First-principles data

SbSBr (space group Pnma, no. 62) | r²SCAN+D4 | highest Γ-point phonon frequency without LO–TO splitting 328 1/cm | dominant Raman peak position (150–450 cm⁻¹ window) 323 1/cm | Raman efficiency of the most intense line between 150 and 450 cm⁻¹ 2982.5 10⁻⁹ per cm and steradian | total Raman efficiency S_tot in the 150–450 cm⁻¹ window without LO lines 5697.8 10⁻⁹ per cm and steradian | area fraction of the most intense Raman band in the 150–450 cm⁻¹ range among all bands above 50 cm⁻¹ (excluding longitudinal modes) 23 %